DFT results

At the r2SCAN molecular dynamics level, the recoil ejection of HfF from the surface of fluorinated monoclinic HfO2(001), with 7.6 bridging F per nm², then modified (added HF: 0.9 per nm²) (14.12 eV kick of the HfF group as a whole away from the surface along its normal, attached through 4 Hf-O and 2 Hf-F bonds, Hf 1.74 Å below the topmost atom, 1.06 nm² cell at 0 K, one trajectory) (remark: may be off, as the trajectory didn't conserve energy well) shows a potential energy gained by the system at time 155.8 fs of 8.68 eV, a potential energy gained by the system at time 193.3 fs of 9.13 eV, a potential energy gained by the system at time 226.3 fs of 9.95 eV, a potential energy gained by the system at time 259.3 fs of 9.64 eV, a potential energy gained by the system at time 295.3 fs of 10.06 eV and a potential energy gained by the system at time 337.29 fs of 9.59 eV. At the r2SCAN molecular dynamics level, one impact of a neutral 50 eV Ar atom on β-Si$_3$N$_4$(0001) with 6.0 NH$_2$/nm² and 6.0 NH/nm² after substituting Cl for 6.0 NH$_2$/nm² (normal incidence at 0 K, aimed 0.1 Å off the highest Si, the path missing an Cl 1.7 Å above the top by 1.00 Å and an Si 0.1 Å below the top by 0.10 Å, z measured downward from the host's highest atom, negative above it) (remark: one trajectory, not a mean) shows a potential energy gained by the system at time 320.9 fs of 14.80 eV. At the r2SCAN molecular dynamics level, one impact of a neutral 50 eV Ar atom on surface obtained by adding 13.5 F atoms per nm² to pristine Si(100) with tilted dimers in p(2×2) order (angle of incidence 55° (normal = 0°), 1.98 Å from F 1.0 Å above the top and 0.81 Å from F 0.9 Å above the top, 0 K, depth below the topmost host atom, negative for positions above it) (remark: one trajectory, not a mean) shows a potential energy gained by the system at time 162.8 fs of 25.51 eV and a potential energy gained by the system at time 538.4 fs of 15.15 eV. At the r2SCAN molecular dynamics level, one impact of a neutral 25 eV He atom on clean (100)-oriented tungsten surface (perpendicular impact on a slab at 0 K, lateral offsets of 1.45 Å from an uppermost W and 1.35 Å from W lying 1.5 Å below the top, depth positive below the highest host atom) (remark: the total energy wasn't well conserved; one trajectory, not a mean) shows a potential energy gained by the system at time 0.4 fs of 0.04 eV, a potential energy gained by the system at time 2.2 fs of 0.14 eV, a potential energy gained by the system at time 4.1 fs of 0.40 eV, a potential energy gained by the system at time 6 fs of 1.00 eV, a potential energy gained by the system at time 8 fs of 2.89 eV and a potential energy gained by the system at time 10 fs of 5.19 eV.